{"compound": "OsAcN3", "space_group": "No. 221", "method": "r2SCAN+rVV10", "net magnetic moment μ [Bohr magnetons per atom]": 0.00}
{"compound": "IrSrCsH6", "space_group": "No. 216", "method": "r2SCAN", "net magnetic moment μ [Bohr magnetons per atom]": 0.00}
{"compound": "IrCuBa2N2", "space_group": "No. 47", "method": "r2SCAN", "net magnetic moment μ [Bohr magnetons per atom]": 0.00}
{"compound": "AlB4O6N", "space_group": "No. 186", "method": "r2SCAN", "net magnetic moment μ [Bohr magnetons per atom]": 0.00}
{"compound": "Hf2ScS4", "space_group": "No. 65", "method": "PBEsol", "net magnetic moment μ [Bohr magnetons per atom]": 0.00}
{"compound": "In4CaI2Br4", "space_group": "No. 128", "method": "r2SCAN+rVV10", "net magnetic moment μ [Bohr magnetons per atom]": 0.00}
{"compound": "Zn2LaP2", "space_group": "No. 164", "method": "r2SCAN", "net magnetic moment μ [Bohr magnetons per atom]": 0.00}
{"compound": "CaLi2Si", "space_group": "No. 225", "method": "PBEsol", "net magnetic moment μ [Bohr magnetons per atom]": 0.00}
{"compound": "Au2S", "space_group": "No. 224", "method": "HSE06", "net magnetic moment μ [Bohr magnetons per atom]": 0.00}
{"compound": "Si4O7F2", "space_group": "P1", "method": "r2SCAN+rVV10", "net magnetic moment μ [Bohr magnetons per atom]": 0.00}
{"compound": "Sn3PtS2", "space_group": "No. 155", "method": "r2SCAN", "net magnetic moment μ [Bohr magnetons per atom]": 0.00}
{"compound": "ZnNa2NCl", "space_group": "No. 123", "method": "r2SCAN+rVV10", "net magnetic moment μ [Bohr magnetons per atom]": 0.00}